Calculated properties

rSCAN predicts that LaSi2TaO8 (space group I-4m2) (remark: doubtful) has a hole mass (harmonic mean over directions) of 1.328 m_e.
PBE gives Zr$_{3}$HfO$_{8}$ (space group P$\bar{4}$m2, tetragonal) ((001) plane strained biaxially by -1%) (remark: doubtful) a hole mass (harmonic mean over directions) of 1.189 m_e.